Computed values

Task: estimate the transition-state theory with Eckart tunneling on ωB97M-V//ωB97X-D3(BJ) result for PtCl2(CO)2 + SiHCl3 → PtH(SiCl3)Cl2(CO)2 (gas phase, oxidative addition) (remark: this method missed its lab check on rates; may be far slower at low pressure).
Answer: log10 of the rate constant in cm³ molecule⁻¹ s⁻¹ (100 °C, high-pressure limit) -28.9, log10 of the rate constant in cm³ molecule⁻¹ s⁻¹ (200 °C, high-pressure limit) -26.0, log10 of the rate constant in cm³ molecule⁻¹ s⁻¹ (300 °C, high-pressure limit) -24.0 and log10 of the rate constant in cm³ molecule⁻¹ s⁻¹ (400 °C, high-pressure limit) -22.6

Task: estimate the RPBE on rescaled r2SCAN geometries result for a pair of substitutional copper (replacing molybdenum) and interstitial carbon atoms in Mo (molybdenum) (#229) (108-site supercell, 3.52 Å apart, sharing 2 host neighbours, C beside 6 Mo) (remark: not checked against measurements; the interaction reaches far, so further shells and periodic images may matter).
Answer: binding energy (positive if they attract) 0.176 eV

Q: What does ωB97M-V//ωB97X-D3(BJ) give for gaseous CoFCl(tmeda) (name: chlorofluoro(tetramethylethylenediamine)cobalt)?
A: The Co 3d share of the extra electron's orbital in the fragmented anion is 62 %, the Co 4s share of the extra electron's orbital in the fragmented anion is 34 % and the root-mean-square radius of the extra electron's orbital in the fragmented anion is 1.4 Å.

Q: What does rev-vdW-DF2 give for COOH on EtCp-precovered Ir(111) (1.2 EtCp/nm²) (1.61 nm² cell)?
A: The net Bader charge on the adsorbate is -0.33 e, the work function change on adsorption is 0.05 eV and the highest harmonic wavenumber of the adsorbate is 3534 cm-1.